DFT results

When cubic Zr8P7 [P4332] (without spin polarization) is calculated with r2SCAN, the mass per unit volume is 5.39 g/cm^3, the cohesion energy is 6.06 eV per atom and the D(EF) is 0.494 per eV per atom.
When hexagonal NbBeB [P-6m2] is calculated with r2SCAN, the mass per unit volume is 6.20 g/cm^3, the cohesion energy is 6.19 eV per atom and the D(EF) is 0.08 per eV per atom.
We ran r2SCAN on TlAuS2 [I-42d] and found that its mass per unit volume is 7.56 g/cm^3, its energy relative to competing phases is 193 meV/atom and its D(EF) is 0.03 per eV per atom.
When rhombohedral V2HO [R-3m] is calculated with r2SCAN, the mass per unit volume is 5.92 g/cm^3, the cohesion energy is 4.80 eV per atom and the D(EF) is 0.47 per eV per atom.
When orthorhombic NbPdSi [Pnma] is calculated with r2SCAN+rVV10, the mass per unit volume is 8.42 g/cm^3, the energy relative to competing phases is -21 meV/atom, the cohesion energy is 6.07 eV per atom and the D(EF) is 0.55 per eV per atom.
We ran r2SCAN+rVV10 on rhombohedral AgGeBr3 [R3c] and found that its mass per unit volume is 4.75 g/cm^3 and its cohesion energy is 2.82 eV per atom.
We ran r2SCAN on Na2Ti5C3O4 [R-3m] and found that its mass per unit volume is 4.42 g/cm^3, its energy relative to competing phases is -11 meV/atom, its cohesion energy is 6.30 eV per atom and its D(EF) is 0.17 per eV per atom.
We ran r2SCAN+rVV10 on rhombohedral Sn4Bi3 [R-3m] and found that its mass per unit volume is 8.51 g/cm^3, its energy relative to competing phases is 79 meV/atom, its cohesion energy is 2.99 eV per atom and its D(EF) is 0.44 per eV per atom.